| compound | system | method | remark | result |
|---|---|---|---|---|
| O vacancy in monoclinic HfO2(010) stack with TiN(001) electrodes and 3.7 extra O per nm² | in the m-HfO2 dielectric, 7.0 Å from the terminating plane of the electrode at interface 2, first shell of 4 Hf, density per area 9.4×10¹³ cm⁻² | LAK | one site in one model; the defect moves or rebonds away from this site; includes another atom's leaving its site; only metastable here; includes a wider rearrangement of the stack; not checked against measurements | E_f at the electrode's EF (O2 molecule reference) 4.15 eV; E(O in the electrode on an inner N site, that N displaced towards or into the interface) − E(O at this site) 5.42 eV; energy change on transferring O from this site to a pre-existing N vacancy in the gate metal (negative if favorable) -0.03 eV; interface segregation energy of O from this site, nearer interface (negative if favourable) 1.88 eV |
| O vacancy in monoclinic ZrO2(010) stack with TiN(001) electrodes and 5.5 extra O per nm² | in the m-ZrO2 dielectric, 9.7 Å from the terminating plane of the electrode at interface 1, first shell of 4 Zr, density per area 9.2×10¹³ cm⁻² | LAK | one site in one model; not checked against measurements | E_f at the electrode's EF (O2 molecule reference) 6.35 eV; E(O in the electrode on an inner N site, that N displaced towards or into the interface) − E(O at this site) 5.66 eV; energy change on transferring O from this site to a pre-existing N vacancy in the gate metal (negative if favorable) 1.62 eV; interface segregation energy of O from this site, nearer interface (negative if favourable) 4.49 eV |
| H on O's site in a stack of monoclinic HfO2(010) between W(110) electrodes with 5.6 more O per nm² | 1.8 Å from the electrode's outer plane at interface 1, at a site bonded to 2 Hf + 2 W, 9.4×10¹³ per cm² | HSE06 hybrid DFT | one site in one model; includes a wider rearrangement of the stack; not checked against measurements | defect formation energy, EF set by the metal electrode, μ from the total energies of the H2 and O2 molecules 4.08 eV |